Q: What does G₀W₀@r²SCAN give for TiMoB (Cmcm)?
A: The hot-electron lifetime at 2 eV (G0W0) is 10.8 fs, the λ_IMFP of electrons at an energy of 2 eV (G0W0) is 4.4 nm, the λ_IMFP of electrons at an energy of 5 eV (G0W0) is 0.7 nm, the inelastic lifetime τ of 2 eV holes in the G0W0 approximation is 6.2 fs and the hole IMFP at 2 eV (G0W0) is 1.5 nm.

Task: estimate the r²SCAN result for MgTi4Co5 (R-3m).
Answer: density 6.39 g cm⁻³, ΔE vs. competing phases 7 meV per atom, atomisation energy per atom 4.73 eV/atom and electronic DOS g(EF) 0.38 per eV per atom

Task: estimate the r²SCAN result for AcGe2Ir2 (P4/nmm).
Answer: density 12.90 g cm⁻³, ΔE vs. competing phases -48 meV per atom, atomisation energy per atom 5.91 eV/atom and electronic DOS g(EF) 0.54 per eV per atom

Task: estimate the HSE06, with a core hole and no reference result for AlVMoO7 (Pnma) (element: O).
Answer: average O 1s binding energy (HSE06, core hole) 526.94 eV

Task: estimate the HSE result for MgP2 (Pna2_1).
Answer: theoretical smallest direct band-gap energy Eg,dir 2.30 eV

Task: estimate the perturbation theory (r²SCAN) result for Bi2OSe2 (P4/nmm).
Answer: electronic contribution to the dielectric constant as entered in AMSET 16.7

Q: What does r²SCAN give for CNTi4(101) (Imma)?
A: The specific surface energy is 2.33 J m⁻².

Task: estimate the r²SCAN+rVV10 result for Ba6Rh2Ag (P-31m).
Answer: bulk modulus 18 GPa